Computed values

1. antiparallel bilayer of InSe in AbbA AccA stacking, anion positions in capital letters, lowest atomic plane first: r2SCAN+rVV10 (remark: not checked against measurements) energy relative to AbbA BaaB stacking 84.45 meV per unit cell, vdW gap d_vdW (atomic plane to atomic plane) 3.878 Å